Simulation summary

## GeBiSbSe4, sheet
r2SCAN results
remark: doubtful
E_vac − E_CBM: 5.6 eV

## TiNbCN in R3m
PBEsol results
lattice parameter a: 3.060 Å
length of lattice vector c: 15.09 Å
density: 6.788 g/cm3
average nearest-neighbor distance: 2.145 Å

## ordered ScIn₀.₅Al₀.₅O₃ in R3
r2SCAN results
remark: doubtful
directional harmonic mean hole mass ⟨1/mh*⟩⁻¹: 1.809 m_e

## Au2In in P63/mmc
r2SCAN results
ΔHf: -0.1 eV/atom

## BaPbHf2O6 in P4/mmm
PBE0@PBE results
calculated minimum direct energy gap: 5.729 eV

## Ba₂TiPbO₆ in Amm2
PBE results
conduction-band effective mass: 0.77 m_e

## GaPO₄ in I4̄, [110] axis strained uniaxially by +1.2%
rSCAN results
remark: doubtful
directional harmonic mean hole mass ⟨1/mh*⟩⁻¹: 4.728 m_e

## NbVO₄ in Cmmm
PBE results
magnetic moment: 0.3 μB/atom